Calculated properties

Ca2BiVO6 in Cmc21 | r2SCAN meta-GGA | V/N: 14.7 Å^3/atom
cesium nickel mercury sulfide (CsNi$_{3}$HgS$_{2}$) in R$\bar{3}$m, No. 166 | r2SCAN meta-GGA | V/N: 23.9 Å^3/atom
ZnNi3O6 in R3 | r2SCAN+U | V/N: 9.2 Å^3/atom
KZnI in P4/nmm | HSE06 hybrid DFT | V/N: 53.3 Å^3/atom